TlCdCl3 in Pnma was studied in r²SCAN+SOC, where its r2SCAN band gap with spin-orbit coupling equals 3.26 eV.